BaIn2Te2Se2 [Cccm]; r2SCAN+rVV10; root-mean-square displacement of tellurium atoms along a at 298 K: 0.124 Å; √⟨u_b²⟩ of Te at 298 K: 0.144 Å; rms vibrational amplitude of tellurium in the c direction at 298 K: 0.113 Å; root-mean-square displacement of selenium atoms along a at 298 K: 0.124 Å; √⟨u_b²⟩ of Se at 298 K: 0.122 Å; rms vibrational amplitude of selenium in the c direction at 298 K: 0.129 Å
GdBi2AuO6 [P2/m]; r²SCAN; root-mean-square displacement of gold atoms along a at 298 K: 0.080 Å; √⟨u_b²⟩ of Au at 298 K: 0.067 Å; rms vibrational amplitude of gold in the c direction at 298 K: 0.069 Å; root-mean-square displacement of oxygen atoms along a at 298 K: 0.099 Å; √⟨u_b²⟩ of O at 298 K: 0.083 Å; rms vibrational amplitude of oxygen in the c direction at 298 K: 0.089 Å
Hf2Ni2InBi [I-42d]; r²SCAN; rms vibrational amplitude of bismuth in the c direction at 298 K: 0.067 Å; √⟨u_⊥c²⟩ of Bi at 298 K: 0.064 Å
BaCa2Bi2 [P-3m1]; r2SCAN+rVV10; rms vibrational amplitude of barium in the c direction at 298 K: 0.115 Å; √⟨u_⊥c²⟩ of Ba at 298 K: 0.122 Å; rms vibrational amplitude of calcium in the c direction at 298 K: 0.123 Å; √⟨u_⊥c²⟩ of Ca at 298 K: 0.119 Å; rms vibrational amplitude of bismuth in the c direction at 298 K: 0.118 Å; √⟨u_⊥c²⟩ of Bi at 298 K: 0.112 Å
MgRuSbO6 [P4_2nm]; r²SCAN; rms vibrational amplitude of oxygen in the c direction at 298 K: 0.064 Å; √⟨u_⊥c²⟩ of O at 298 K: 0.077 Å
Ba5Tm8Zn4O21 [I4/m]; r²SCAN; rms vibrational amplitude of barium in the c direction at 298 K: 0.077 Å; √⟨u_⊥c²⟩ of Ba at 298 K: 0.081 Å; rms vibrational amplitude of thulium in the c direction at 298 K: 0.062 Å; √⟨u_⊥c²⟩ of Tm at 298 K: 0.061 Å; rms vibrational amplitude of zinc in the c direction at 298 K: 0.072 Å; √⟨u_⊥c²⟩ of Zn at 298 K: 0.071 Å
GaAl4P5 [Imm2]; r²SCAN; root-mean-square displacement of phosphorus atoms along a at 298 K: 0.078 Å; √⟨u_b²⟩ of P at 298 K: 0.079 Å; rms vibrational amplitude of phosphorus in the c direction at 298 K: 0.079 Å
CeB4O6(OH)2Cl [Cc]; r2SCAN+U; root-mean-square displacement of cerium atoms along a at 298 K: 0.076 Å; √⟨u_b²⟩ of Ce at 298 K: 0.069 Å; rms vibrational amplitude of cerium in the c direction at 298 K: 0.075 Å; root-mean-square displacement of hydrogen atoms along a at 298 K: 0.205 Å; √⟨u_b²⟩ of H at 298 K: 0.170 Å; rms vibrational amplitude of hydrogen in the c direction at 298 K: 0.160 Å
Sc3N2 [P-3m1]; r²SCAN; rms vibrational amplitude of scandium in the c direction at 298 K: 0.062 Å; √⟨u_⊥c²⟩ of Sc at 298 K: 0.062 Å; rms vibrational amplitude of nitrogen in the c direction at 298 K: 0.072 Å; √⟨u_⊥c²⟩ of N at 298 K: 0.065 Å
Ca5Al2Sb6 [Pbam]; r2SCAN+rVV10; root-mean-square displacement of calcium atoms along a at 298 K: 0.106 Å; √⟨u_b²⟩ of Ca at 298 K: 0.111 Å; rms vibrational amplitude of calcium in the c direction at 298 K: 0.114 Å; root-mean-square displacement of aluminum atoms along a at 298 K: 0.110 Å; √⟨u_b²⟩ of Al at 298 K: 0.106 Å; rms vibrational amplitude of aluminum in the c direction at 298 K: 0.102 Å
wurtzite aluminium antimonide; r2SCAN+rVV10; rms vibrational amplitude of aluminum in the c direction at 298 K: 0.103 Å; √⟨u_⊥c²⟩ of Al at 298 K: 0.106 Å; rms vibrational amplitude of antimony in the c direction at 298 K: 0.094 Å; √⟨u_⊥c²⟩ of Sb at 298 K: 0.099 Å
mercury(II) amidochloride [Pmma]; r2SCAN+rVV10; root-mean-square displacement of hydrogen atoms along a at 298 K: 0.209 Å; √⟨u_b²⟩ of H at 298 K: 0.201 Å; rms vibrational amplitude of hydrogen in the c direction at 298 K: 0.196 Å; root-mean-square displacement of chlorine atoms along a at 298 K: 0.178 Å; √⟨u_b²⟩ of Cl at 298 K: 0.142 Å; rms vibrational amplitude of chlorine in the c direction at 298 K: 0.149 Å